Compound  Space group  System  Functional  Remark  Fermi contact hyperfine coupling of ¹⁰³Rh [MHz]  Anisotropic ¹⁰³Rh hyperfine constant b (A∥ = a + 2b) [MHz]
alpha-Al2O3  R-3c  Rh on Al's site, charge +2, spin 1, about C1 symmetry, nucleus: Rh with 6 O at 1.84 to 1.98 Å, part of the defect and with the most spin  r²SCAN on HSE06 geometries  transition-metal guests' couplings missed their lab check; the orbital term is left out, and may be large  33.1  -9.33
4H-SiC  -  Rh_i, 4H polytype, charge +2, spin 1/2, about Cs symmetry, nucleus: Rh with 6 C at 2.16 to 2.32 Å and 5 Si at 2.16 to 2.63 Å, part of the defect and with the most spin  r²SCAN on HSE06 geometries  transition-metal guests' couplings missed their lab check; the orbital term is left out, and may be large  48.5  -16.4
hexagonal GaN  -  Rh_i, charge +2, spin 1/2, about Cs symmetry, nucleus: Rh with 6 N at 2.15 to 2.41 Å and 6 Ga at 2.29 to 2.72 Å, part of the defect and with the most spin  DFT-HSE06  transition-metal guests' couplings missed their lab check; the orbital term is left out, and may be large  38.2  -21.5